* NbSe2Br2 [No. 12], tellurium dopant on a selenium site (site 1 of 2), substitution level 1/20: r2SCAN+D3(BJ) computed width of the largest electronic gap close to EF 0.975 eV, computed energy of the lowest unoccupied state relative to the highest occupied state 0.975 eV
* Ga3PAs2, (010) film, about 10 Å thick ({10-10} on the underlying hexagonal axes): HSEsol electron affinity χ 3.73 eV
* NbMo2Al8, (100) film, about 14 Å thick (on the ordered crystal's own axes): GGA-PBEsol a-axis length 3.665 Å, lattice parameter b 10.01 Å, average nearest-neighbor distance 2.625 Å, separation of the outermost nuclei along the surface normal 13.00 Å
* ZrTiSe4 [P2/m], Pt substituting for Ti, 1 in 4: HSE (remark: doubtful: it includes the strain energy of another functional's geometry) substitution energy E_sub 2.89 eV
* Cr4CoIr3C2 [No. 8]: GGA-PBEsol (remark: doubtful) largest atomic spin magnetic moment 0.412 Bohr magnetons
* NbW3Mo2 [No. 74]: GGA-PBEsol Debye temperature from elastic constants 393.5 K
* Ni2AgCu5 [No. 25]: GGA-PBEsol incompressibility 173 GPa
* K2MgCoH6 [No. 147]: r²SCAN average DOS within approximately ±0.4 eV of the Fermi level 0.281 states/eV per atom
* Pb2PdCl6 [No. 14], (0 0 1) facet, thickness t = 16.1 Å: rev-vdW-DF2 computed bandgap energy 1.41 eV
* V3CoNi2Si3 [No. 156]: r²SCAN a-axis length 3.722 Å, unit-cell parameter c 10.04 Å, density 5.700 g/cm^3, average nearest-neighbor distance 2.315 Å, minimum nearest-neighbour distance 2.281 Å
* Co2PtSi2 [No. 127], (1 0 0) facet, thickness t = 16.5 Å: r²SCAN (remark: doubtful: a missing or small moment may come from starting with too little spin, or none) average nearest-neighbor distance 2.348 Å, geometric slab thickness excluding atomic radii 15.09 Å, minimum nearest-neighbour distance 2.260 Å
* ordered Cs0.75Rb0.25CO [No. 38]: HSE density 3.876 g/cm^3, average nearest-neighbor distance 1.822 Å, a-axis length 6.161 Å, lattice parameter b 6.162 Å, unit-cell parameter c 13.46 Å, average distance d_avg from Cs to the 9 nearest atoms 3.177 Å